DFT results

| Compound | Case | Method | Remark | Result |
|---|---|---|---|---|
| tungsten–lead neutral-atom pair in isolation | lowest-energy state found, with respect to the isolated atoms | scalar-relativistic CCSD(T) | not checked against measurements | interatomic potential at 0.9 Å 559.8 eV; interatomic potential at 1 Å 349.3 eV; interatomic potential at 1.1 Å 224.3 eV |
| an isolated pair of neutral Li and Ca atoms | lowest electronic state found, relative to the separate atoms | scalar-relativistic LDA | not checked against measurements | interatomic potential at 1.3 Å 7.970 eV; interatomic potential at 1.4 Å 5.826 eV; interatomic potential at 1.5 Å 4.413 eV; interatomic potential at 1.6 Å 3.444 eV; interatomic potential at 1.8 Å 2.177 eV; interatomic potential at 2 Å 1.322 eV |
| an isolated pair of neutral Cl and Tl atoms | lowest electronic state found, relative to the separate atoms | scalar-relativistic CCSD(T) | not checked against measurements | interatomic potential at 0.45 Å 2687.1 eV; interatomic potential at 0.5 Å 1958.7 eV; interatomic potential at 0.6 Å 1112.9 eV; interatomic potential at 0.7 Å 662.7 eV; interatomic potential at 0.8 Å 399.9 eV; interatomic potential at 0.9 Å 247.2 eV |
| silicon–chromium neutral-atom pair in isolation | lowest-energy state found, with respect to the isolated atoms | scalar-relativistic PBE0 | not checked against measurements | interatomic potential at 0.15 Å 11457.5 eV; interatomic potential at 0.2 Å 6551.6 eV; interatomic potential at 0.25 Å 4170.6 eV; interatomic potential at 0.3 Å 2804.7 eV; interatomic potential at 0.35 Å 1899.8 eV; interatomic potential at 0.4 Å 1326.4 eV |
| rhodium–silver neutral-atom pair in isolation | lowest-energy state found, with respect to the isolated atoms | scalar-relativistic r2SCAN | not checked against measurements | interatomic potential at 1.4 Å 36.88 eV; interatomic potential at 1.5 Å 23.30 eV; interatomic potential at 1.6 Å 14.55 eV; interatomic potential at 1.8 Å 5.061 eV; interatomic potential at 2 Å 0.677 eV; interatomic potential at 2.2 Å -1.119 eV |
| beryllium–germanium neutral-atom pair in isolation | lowest-energy state found, with respect to the isolated atoms | scalar-relativistic r2SCAN | not checked against measurements | interatomic potential at 1.4 Å 5.140 eV; interatomic potential at 1.5 Å 2.716 eV; interatomic potential at 1.6 Å 0.972 eV; interatomic potential at 1.8 Å -0.950 eV; interatomic potential at 2 Å -1.645 eV |
| an isolated pair of neutral Ti and As atoms | lowest electronic state found, relative to the separate atoms | scalar-relativistic PBE0 | not checked against measurements | interatomic potential at 0.25 Å 7864.2 eV; interatomic potential at 0.3 Å 5110.6 eV; interatomic potential at 0.35 Å 3516.9 eV; interatomic potential at 0.4 Å 2505.9 eV; interatomic potential at 0.45 Å 1749.5 eV; interatomic potential at 0.5 Å 1246.6 eV |
| titanium–chromium neutral-atom pair in isolation | lowest-energy state found, with respect to the isolated atoms | scalar-relativistic PBE0 | not checked against measurements | interatomic potential at 0.2 Å 9934.8 eV; interatomic potential at 0.25 Å 6169.7 eV; interatomic potential at 0.3 Å 3971.0 eV; interatomic potential at 0.35 Å 2654.0 eV; interatomic potential at 0.4 Å 1848.6 eV; interatomic potential at 0.45 Å 1339.3 eV |
| hydrogen–cesium neutral-atom pair in isolation | lowest-energy state found, with respect to the isolated atoms | scalar-relativistic LDA | not checked against measurements | interatomic potential at 0.25 Å 734.5 eV; interatomic potential at 0.3 Å 495.8 eV; interatomic potential at 0.35 Å 347.4 eV; interatomic potential at 0.4 Å 252.7 eV; interatomic potential at 0.45 Å 189.6 eV; interatomic potential at 0.5 Å 145.8 eV |
| an isolated pair of neutral P and Nb atoms | lowest electronic state found, relative to the separate atoms | scalar-relativistic ωB97M-V | not checked against measurements | interatomic potential at 0.5 Å 1173.0 eV; interatomic potential at 0.6 Å 665.6 eV; interatomic potential at 0.7 Å 410.6 eV; interatomic potential at 0.8 Å 264.7 eV; interatomic potential at 0.9 Å 171.5 eV; interatomic potential at 1 Å 109.9 eV |
| boron–silicon neutral-atom pair in isolation | lowest-energy state found, with respect to the isolated atoms | scalar-relativistic MP2 | not checked against measurements | interatomic potential at 0.7 Å 78.32 eV; interatomic potential at 0.8 Å 51.27 eV; interatomic potential at 0.9 Å 34.45 eV; interatomic potential at 1 Å 22.94 eV; interatomic potential at 1.1 Å 14.70 eV; interatomic potential at 1.2 Å 8.887 eV |
| an isolated pair of neutral Kr and La atoms | lowest electronic state found, relative to the separate atoms | scalar-relativistic LDA | not checked against measurements | interatomic potential at 0.8 Å 583.8 eV; interatomic potential at 0.9 Å 372.9 eV; interatomic potential at 1 Å 249.6 eV; interatomic potential at 1.1 Å 171.7 eV; interatomic potential at 1.2 Å 119.6 eV; interatomic potential at 1.3 Å 83.49 eV |